DFT results

compound  system  method  remark  adsorption energy for molecular (undissociated) adsorption, negative if favourable [eV]
amorphous Al2O3 surface bearing 7.2 OH groups per nm²  HfCl4 adsorbed on a full inhibitor layer of acetic acid (bound by AcOH + OH* → C2H3O2* + H2O; 5.4 per nm²), less one molecule per cell,, slab cell with a surface area of 1.11 nm²  optB88-vdW//r2SCAN+rVV10  not checked against measurements; includes a rearrangement of the surface; one patch of a glass that a learned potential made; the reference layer relaxed to a lower form; the slab has a lower form  -1.69